Calculated properties

indium(II) selenide (P6$_{3}$/mmc, #194), input structure: wurtzite (B4); DFT (LDA); electronic DOS in a window of about ±0.2 eV centered on the Fermi energy: 0.509 states/eV per atom; mean Fermi speed: 6.044 10⁵ m/s
AsSbSTe$_{2}$, freestanding sheet, strained -1% along both in-plane axes; DFT-PBE; computed bandgap: 0.85 eV
Sn$_{2}$Cu$_{3}$Ni$_{3}$ (Pmm2, #25), +3.6% [001] uniaxial strain, lateral dimensions fixed; DFT-PBE; avg. NN distance r$_{NN}$: 2.640 angstrom; shortest Ni–neighbor distance in the first coordination shell: 2.597 angstrom; longest Ni–X distance (X = first-shell neighbor): 2.952 angstrom
AgCoAs2O7 (P21); PBE+U; unit-cell parameter a: 5.186 angstrom; length of lattice vector b: 8.730 angstrom; c-axis length: 7.451 angstrom; interaxial angle β in the conventional cell: 110.0 degrees